First-principles data

Task: estimate the r2SCAN meta-GGA result for recoil-free γ-ray resonance absorption by tin-119 in NaO<sub>3</sub>RbSn (C2/c, monoclinic).
Answer: isomer shift against CaSnO3 or SnO2 (Sn) 0.47 mm/s, quadrupole splitting (Sn) 0.87 mm/s, field gradient Vzz (Sn) -9.72 ×10²¹ V/m² and field gradient's asymmetry (Sn) 0.71